non-crystalline In–Ga–Zn oxide with [In]:[Ga]:[Zn] = 2:1:1, In atom (bonded to 5 O; 2.74 Å from the defect) at interstitial H (charge +1; as a hydroxyl; nearest metals In at 2.6 Å, Ga at 2.6 Å, In at 2.7 Å, Ga at 2.8 Å and In at 2.8 Å) / LAK on r²SCAN geometries (remark: such values missed their lab check, which had only other elements; a learned potential made the glass; the sign means little, as η is near 1) / C_Q(¹¹⁵In): -223 MHz
substitutional titanium on the hafnium site in a monoclinic HfO2(010) capacitor with two Mo(110) electrodes and 5.6 extra oxygen atoms per square nanometer, distance to the outermost electrode plane 3.2 Å, interface 1, in HfO2 (monoclinic), coordination 7 O, sheet density 9.4×10¹³ cm⁻² / HSE (remark: one site in one model; a hybrid's energy for a metal is a doubtful reference; not checked against measurements) / formation energy at the electrode's Fermi level (against hcp Ti and hcp Hf): 1.35 eV
clean molybdenum (110) surface, bis(ethylbenzene)molybdenum adsorbed on a full inhibitor layer of acetic acid (bound by AcOH → C2H3O* + O* + ½ H2; 3.9 per nm²), less one molecule per cell,, 1.54 nm² of surface per supercell / r²SCAN+rVV10 (remark: not checked against measurements; the adsorbed precursor is ionized, so this holds only at about one per cell) / adsorption energy for molecular (undissociated) adsorption, negative if favorable: -1.68 eV
OH-terminated amorphous SiO2 (4.1 OH nm⁻²), band of the rock of CH3 bonded to N (mixed with the antisymmetric N-C stretch of CH3 bonded to N; the 4th highest in wavenumber of 6 such; one mode per cell) at the reacting site after the step O-H* + SiMe2(NMe2)2 → O-SiMe(NMe2)2* + CH4, computational cell 1.5 nm² in area / rev-vdW-DF2 (remark: such values missed their lab check in r2SCAN+rVV10; one small patch, and a learned potential made the glass; the product may have lower forms) / harmonic wavenumber: 1029 cm⁻¹
thermal-mode ALD of MoSi2, step 1 MoO2Cl2, step 2 SiHCl3, step 3 H2, on the Si-terminated tetragonal MoSi2(112) growth surface, doses: 10 Pa for 2 s then 100 Pa for 10 s then 100 Pa for 10 s, with 5 s purges / a mean-field microkinetic model on rev-vdW-DF2 (worse than guessing on published processes) (remark: this model missed its lab check; some by-products' volatility is assumed; saturation is unsure, as dense layers rebuild the surface; no growth of MoSi2, with solid SiO2 favoured; that may be false, as this functional puts deposition too far uphill; not yet steady) / net areal density of Mo atoms added per cycle at 300 °C: 0.00 atoms/nm² / net areal density of Si atoms added per cycle at 300 °C: 0.00 atoms/nm²
C (Fd-3m, no. 227), boron in an interstitial position, lowest-energy configuration for each charge state / r²SCAN (remark: a doubtful state) / lowest eigenvalue of the elastic dipole tensor in charge state 0 (positive for lattice expansion): 14.6 eV / intermediate eigenvalue of the elastic dipole tensor in charge state 0 (positive for lattice expansion): 20.7 eV / P1 in the 0 charge state (elastic dipole principal values ordered P1 ≥ P2 ≥ P3, positive for dilatation of the crystal): 63.1 eV
amorphous In-Zn oxide (In:Zn = 1:3), H atom (neighbours Zn at 1.63 Å (which has 3 O), Zn at 1.86 Å (3 O), In at 2.30 Å (5 O); nearest O at 2.76 and 2.89 Å; H at 1.98 Å) at an O vacancy holding two H (charge +1; as two H on metals; the missing O was bonded to 1 In and 3 Zn; nearest metals Zn at 1.9 Å, Zn at 2.1 Å, Zn at 2.2 Å, In at 2.4 Å and Zn at 3.0 Å) / r²SCAN (remark: a learned potential made the glass; the structure isn't a minimum in HSE06; this form is never the stable one in HSE06) / atomic s spin population ρs in the PAW sphere: 0.051 electrons
CHCNH adsorbed on the Rh (111) facet / rev-vdW-DF2 / nearest surface Rh distance from adsorbate C: 2.00 Å / nearest surface Rh distance from adsorbate N: 2.06 Å / internal C-H bond length of the adsorbate: 1.10 Å / length of the C–C bond in the adsorbed state: 1.42 Å / internal C-N bond length of the adsorbate: 1.33 Å / internal N-H bond length of the adsorbate: 1.03 Å
Ta2AlC (P6_3/mmc, no. 194), tantalum-site ruthenium / RPBE on r²SCAN geometries (remark: not checked against measurements) / defect formation energy of dissolved Ru, chemical potentials fixed by bulk Ru and bulk Ta: 1.48 eV
Pd5B2 (C2/c, no. 15), r2SCAN-relaxed structure, b < c < a / HSE06 + Boltzmann transport with a constant mean free path (remark: not checked against measurements) / transverse orbital magnetoresistance Δρ/ρ at Bλ = 100 T nm (averaged over three axes): 2.7 % / transverse orbital magnetoresistance Δρ/ρ at Bλ = 1000 T nm (averaged over three axes): 58 % / ordinary (orbital) longitudinal magnetoresistance averaged over three axes at a field–mean-free-path product of 100 T nm: 1.4 % / ordinary (orbital) longitudinal magnetoresistance averaged over three axes at a field–mean-free-path product of 1000 T nm: 26 %
splitting of a free SeHCl molecule into neutral SeH and Cl fragments / CCSD(T)//ωB97X-D3(BJ) (remark: not checked against measurements) / dissociation energy at 0 K: 2.45 eV
gas-phase reaction AlMeCl2 + NH3 → AlMeCl(NH2) + HCl / PBE0-D3(BJ) (remark: not checked against measurements) / ΔrH(298 K): 63.5 kJ/mol / reaction entropy change at 298 K, 1 bar: 0 J/(mol K)
non-crystalline In–Ga–Zn oxide with [In]:[Ga]:[Zn] = 1:1:2, O atom (bonded to 2 In and 2 Zn; 3.62 Å from the defect) at an O vacancy holding two H (charge +2; as one H on metal and a hydroxyl; the missing O was bonded to 3 In and 1 Zn; nearest metals Zn at 1.9 Å, In at 2.0 Å, In at 2.3 Å, In at 2.9 Å and Zn at 3.7 Å) / HSE06 on r²SCAN geometries (remark: such values missed their lab check; a learned potential made the glass) / NQCC C_Q for ¹⁷O: 2.47 MHz
diamond cubic Si (Fd-3m, no. 227), iridium at a substitutional site, q = +1, without phonon-carrier scattering / r²SCAN + T-matrix and Boltzmann transport (remark: this method missed its lab check on dopants that give free carriers) / threshold defect concentration (10% decrease in lattice thermal conductivity κ_lat, 300 K): 1.7e+18 cm⁻³ / threshold defect concentration (50% decrease in lattice thermal conductivity κ_lat, 300 K): 4.2e+19 cm⁻³
aqueous-phase scission of the silicon–oxygen bond in Si(OSiH3)(OH)2-OSiH3 (a molecular model for SiO2) by HCl, reactants plus 3 explicit H2O, preformed etchant complex conc. 1 M, associative mechanism / r²SCAN-D4/SMD//B3LYP-D4 (remark: this method missed its lab check) / complexation free energy at 25 °C (reactant complex minus separated reactants): 10.9 kJ/mol / Gibbs energy of the addition intermediate at 25 °C measured from the isolated reactants: 87.7 kJ/mol / Gibbs free energy of TS2 (Si–O bond cleavage) relative to the separated reactants at 25 °C: 94.5 kJ/mol / product-complex free energy at 25 °C, referenced to the free reactants: 64.3 kJ/mol
Cu (Fm-3m), H-P pair (interstitial H and P on Cu's site), 108-site supercell, 4.01 Å apart, sharing 1 host neighbour, H beside 6 Cu / r²SCAN / relaxation volume change ΔV_rel on pairing: 0.1 Å^3 / largest shift in position of any host atom: 0.05 Å / H Bader charge: -0.28 e / minimum H-Cu distance: 1.82 Å / P Bader charge: -0.57 e / minimum P-Cu distance: 2.50 Å
amorphous InGaZnO4 generated with a cooling rate of 3 K/ps, O atom (bonded to 1 In and 2 Ga at 1.88 to 2.10 Å), quenched structure 5, no defects / LAK on r²SCAN geometries (remark: such values missed their lab check; a learned potential made the glass) / NQCC C_Q for ¹⁷O: 5.59 MHz
rutile TiO2, silicon in an interstitial position / HSE (remark: this charge state isn't settled) / shortest Si–O bond length, q = +4: 1.62 Å
monoclinic ZrO2 (P2_1/c, no. 14), pair made of interstitial oxygen and interstitial oxygen, lowest-energy configuration for each charge state / DD-r²SCAN (remark: not checked against measurements) / minimum principal component of the elastic dipole tensor, charge state +2, Fermi level at the valence band maximum (positive for expansion): 3.7 eV / middle of the three eigenvalues of the elastic dipole P, charge state q = +2, Fermi level pinned at the VBM, P > 0 for expansion: 12.6 eV / P1 in the +2 charge state for EF = Ev (elastic dipole principal values ordered P1 ≥ P2 ≥ P3, positive for dilatation of the crystal): 15.6 eV
process IrFCl3(g) + e⁻ → IrCl3(g) + F⁺(g) + 2e⁻ / r²SCAN-D4//ωB97X-D3(BJ) (remark: not checked against measurements) / reaction threshold energy from thermochemistry at 0 K: 21.10 eV
indium gallium oxide (amorphous, 2 In per 1 Ga), O atom (bonded to 2 In and 1 Ga; 1.59 Å from the defect) at an O vacancy holding two H (charge +2; as one H on metal and a hydroxyl; the missing O was bonded to 4 In; nearest metals In at 2.1 Å, In at 2.2 Å, In at 2.3 Å, In at 2.6 Å and In at 3.6 Å) / r²SCAN (remark: such values missed their lab check; a learned potential made the glass) / NQCC C_Q for ¹⁷O: -2.94 MHz / quadrupole asymmetry parameter η: 0.31
clean tungsten (110) surface, reaction [CH2O]* + Hf(MeCp)2Me(OMe) → Me* + [CH2O]Hf(MeCp)2(OMe)* (Hf(MeCp)2Me(OMe) = methoxo(methyl)bis(methylcyclopentadienyl)hafnium) at a full inhibitor layer of trimethoxy(propyl)silane (bound by Si(nPr)(OMe)3 → SiC5H13O2* + CH2O* + ½ H2; 2.0 per nm²), 1.48 nm² of surface per supercell / r²SCAN+rVV10 (remark: not checked against measurements) / energy of the adsorbed products relative to the separated reactants: -0.14 eV
β-Si3N4 (P6_3/m, no. 176), oxygen in an interstitial position, charge +1, spin 1/2, about C1 symmetry, nucleus: Si with 1 O at 1.66 Å and 3 N at 1.68 to 1.70 Å, 2.73 Å from the atom with the most spin / DD-PBE0 on HSE06 geometries (remark: the isotropic part lacks core polarization) / isotropic HFCC of ²⁹Si: -33.7 MHz / ²⁹Si anisotropic HFCC A_aniso (A∥ = A_iso + 2A_aniso): -4.33 MHz
thermal ALD of Ru on Ru(0001) from Ru(CH3)Cp(CO)2, then O2, then H2, doses: 10 Pa for 2 s then 100 Pa for 10 s then 100 Pa for 10 s, with 5 s purges / a mean-field microkinetic model on optB88-vdW//rev-vdW-DF2 (worse than guessing on published processes) (remark: this model missed its lab check; the model has no sink for the precursor's carbon, so any that stays limits growth) / T_low of the atomic layer deposition window, scanned from 50 to 400 °C: 250 °C